Calculations on Sc substituting for Ti in TiCoNiSi3 in R3m (under -1% of biaxial strain in the (0001) plane (on the ordered crystal's own axes), 1 in 4) with PET-OMAD-S (machine-learned potential) yield a substitution energy of 0.5 eV.
With PET-MAD-S 1.6 (machine-learned potential), we obtain for S_C (next to 6 Hf) in Hf3NbC4 in R-3m (1/16 substitution) a substitution energy of -0.6 eV.
Calculations on Sr_K (10-fold site) in K4HgP2 in R-3m (1/16 substitution) with PBEsol (remark: doubtful) yield a substitution energy of -0.4 eV.
Calculations on Al substituting for Hg (next to 3 Se and 1 Te) in Hg2SeTe in R3m (1 in 14) with MACE-MPA-0+D3(BJ) (machine-learned potential) yield a substitution energy of -0.9 eV.
Calculations on N_O (site 2 of 3) in Li2PdP2O7 in Imma (1/14 substitution) with SevenNet-l3i5 (machine-learned potential) (remark: doubtful: it relaxed to a cell whose proportions differ from the given one's by over 8%) yield a substitution energy of 3.8 eV.
Calculations on S_N (site 2 of 6) in InAl2N3 in Cm (1/18 substitution) with r2SCAN+D3(BJ) (remark: doubtful: it includes the strain energy of another functional's geometry) yield a substitution energy of 3.2 eV.
Calculations on Sn_P in InAlPSb in R3m (1/7 substitution) with SevenNet-l3i5 (machine-learned potential) yield a substitution energy of 0.8 eV.
Calculations on Ga_Sn (site 2 of 2) in HfSn3O8 in P2/m (1/6 substitution) with PET-MAD-S 1.6 (machine-learned potential) yield a substitution energy of 1.8 eV.